Simulation summary

[PBE0] monoclinic hafnium dioxide (space group #14), Hf-site Lu next to a missing O atom: pairing energy (Lu_Hf′ + V_O^{••} ⇌ (Lu_Hf-V_O)^{•}, positive if bound) = 0.77 eV, pairing energy (Lu_Hf′ + V_O^{•} ⇌ (Lu_Hf-V_O)^{×}, positive if bound) = 0.50 eV, pairing energy (Lu_Hf′ + V_O^{×} ⇌ (Lu_Hf-V_O)′, positive if bound) = 0.00 eV, pairing energy (Lu_Hf′ + V_O′ ⇌ (Lu_Hf-V_O)′′, positive if bound) = -0.27 eV
[r2SCAN] corundum (aluminium oxide), O-site C next to Al-site Zr (remark: C_O–Zr_Al(+7) has rearranged away from the named sites; C_O–Zr_Al(+7) may not be converged; the host may rearrange around C_O–Zr_Al(+7); C_O(+6) may not be converged): pairing energy (C_O^{••••••} + Zr_Al^{•} ⇌ (C_O-Zr_Al)^{•••••••}, positive if bound) = -2.65 eV
[HSE06] A-type lanthanum(III) oxide, La-site Hf next to interstitial H: pairing energy (Fermi level at the host's own trapped hole's level, positive if bound) = 0.40 eV, pairing energy (E_F = E_v + E_g/2, positive if bound) = 0.40 eV
[r2SCAN] rutile germanium oxide, Ge-site Sb next to a missing Ge atom (remark: v_Ge(-4) may not be converged; v_Ge can rearrange into a lower defect): pairing energy (Sb_Ge^{•} + V_Ge′′′′ ⇌ (Sb_Ge-V_Ge)′′′, positive if bound) = 1.87 eV
[HSE06] m-zirconium oxide, O-site C next to Zr-site Ga (remark: the host may rearrange around C_O–Ga_Zr(+5); C_O–Ga_Zr(+5) may not be converged; C_O(+6) may not be converged; the host may rearrange around Ga_Zr(+2)): pairing energy (Fermi level at the host's own trapped hole's level, positive if bound) = 1.53 eV
[HSE06] diamond-cubic germanium (space group #227), S on a lattice site next to Sb on a lattice site: pairing energy (p-type limit, E_F = E_v, positive if bound) = 0.18 eV, pairing energy (E_F = E_v + E_g/2, positive if bound) = 0.84 eV, pairing energy (n-type limit, E_F = E_c, positive if bound) = 0.92 eV, pairing energy (neutral defects, positive if bound) = 0.92 eV
[PBE0] quartz (silicon(IV) oxide) (space group #154), O-site S next to interstitial K (remark: S_O–K_i(+1) is lower with its parts further apart): pairing energy (S_O^{×} + K_i^{•} ⇌ (S_O-K_i)^{•}, positive if bound) = 0.02 eV
[HSE06] elemental silicon-I, S-vacancy complex: pairing energy (p-type limit, E_F = E_v, positive if bound) = 1.80 eV, pairing energy (E_F = E_v + E_g/2, positive if bound) = 2.59 eV, pairing energy (neutral defects, positive if bound) = 2.92 eV
[HSE06] monoclinic gallia, Ga-site Li next to Ga-site Ti: pairing energy (Li_Ga^{•} + Ti_Ga^{•} ⇌ (Li_Ga-Ti_Ga)^{••}, positive if bound) = 0.00 eV, pairing energy (Li_Ga^{×} + Ti_Ga^{•} ⇌ (Li_Ga-Ti_Ga)^{•}, positive if bound) = 0.52 eV, pairing energy (Li_Ga′ + Ti_Ga^{•} ⇌ (Li_Ga-Ti_Ga)^{×}, positive if bound) = 0.86 eV, pairing energy (Li_Ga′′ + Ti_Ga^{•} ⇌ (Li_Ga-Ti_Ga)′, positive if bound) = 1.29 eV
[HSE06] hafnium zirconate (space group #7), Zr-site Al next to Hf-site Ti, long-range-ordered alloy: pairing energy (Al_Zr^{×} + Ti_Hf^{×} ⇌ (Al_Zr-Ti_Hf)^{×}, positive if bound) = 0.18 eV, pairing energy (Al_Zr′ + Ti_Hf^{×} ⇌ (Al_Zr-Ti_Hf)′, positive if bound) = 0.24 eV, pairing energy (Al_Zr′ + Ti_Hf′ ⇌ (Al_Zr-Ti_Hf)′′, positive if bound) = -0.02 eV, pairing energy (Al_Zr′ + Ti_Hf′′ ⇌ (Al_Zr-Ti_Hf)′′′, positive if bound) = -0.13 eV
[PBE0] indium gallium zinc oxide (space group #10), Zn-site Li next to a missing O atom, long-range-ordered alloy: pairing energy (Li_Zn′ + V_O^{••} ⇌ (Li_Zn-V_O)^{•}, positive if bound) = 0.80 eV, pairing energy (Li_Zn′ + V_O^{×} ⇌ (Li_Zn-V_O)′, positive if bound) = 0.11 eV
[HSE06] calcium difluoride (space group #225), Ca-site La next to a missing Ca atom: pairing energy (La_Ca^{•} + V_Ca′ ⇌ (La_Ca-V_Ca)^{×}, positive if bound) = 0.80 eV, pairing energy (La_Ca^{•} + V_Ca′′ ⇌ (La_Ca-V_Ca)′, positive if bound) = 1.17 eV
[PBE0] beta-Si3N4 (space group P63/m), B on Si's site next to C on Si's site: pairing energy (B_Si^{×} + C_Si^{•} ⇌ (B_Si-C_Si)^{•}, positive if bound) = 0.70 eV, pairing energy (B_Si^{×} + C_Si^{×} ⇌ (B_Si-C_Si)^{×}, positive if bound) = 0.55 eV, pairing energy (B_Si′ + C_Si^{×} ⇌ (B_Si-C_Si)′, positive if bound) = -0.06 eV, pairing energy (B_Si′ + C_Si′ ⇌ (B_Si-C_Si)′′, positive if bound) = -0.17 eV, pairing energy (B_Si′ + C_Si′′ ⇌ (B_Si-C_Si)′′′, positive if bound) = -0.76 eV
[r2SCAN] wurtzite GaN (space group P63mc), Ca on Ga's site next to In on Ga's site: pairing energy (Ca_Ga^{×} + In_Ga^{×} ⇌ (Ca_Ga-In_Ga)^{×}, positive if bound) = -0.03 eV, pairing energy (Ca_Ga′ + In_Ga^{×} ⇌ (Ca_Ga-In_Ga)′, positive if bound) = -0.05 eV
[HSE06] w-aluminium nitride, Al-site Mg next to a missing N atom: pairing energy (p-type limit, E_F = E_v, positive if bound) = 1.45 eV, pairing energy (E_F = E_v + E_g/2, positive if bound) = 1.20 eV, pairing energy (n-type limit, E_F = E_c, positive if bound) = -0.26 eV, pairing energy (neutral defects, positive if bound) = 4.76 eV
[HSE06] 4H-SiC (space group P63mc), Cl on C's site next to interstitial H: pairing energy (E_F = E_v + E_g/2, positive if bound) = 2.02 eV, pairing energy (n-type limit, E_F = E_c, positive if bound) = 0.73 eV, pairing energy (neutral defects, positive if bound) = 2.87 eV